Simulation summary

formula  symmetry  case  method  remark  net spin on the atom (in its Voronoi cell) [electrons]
o-hafnium(IV) oxide  Pca21, orthorhombic  Sr_{Hf}–Sr_{Hf}, charge -1, spin 1/2, about C1 symmetry, nucleus: Hf with 7 O at 2.01 to 2.29 Å, 2.09 Å from the atom with the most spin  PBEsol on HSE06 geometries  the electron may be partly the host's own  -0.007
4H-carborundum  P63mc, hexagonal  vanadium dopant on a silicon site adjacent to a boron dopant on a carbon site, 4H polytype, charge -1, spin 1/2, on the quasi-cubic site of C and the quasi-cubic site of Si, about Cs symmetry, nucleus: Si with 4 C at 1.85 to 1.89 Å, 3.1 Å from the atom with the most spin, mean of 2 alike  r2SCAN on HSE06 geometries  a mean over unlike nuclei or directions; sensitive to the k-mesh  0.010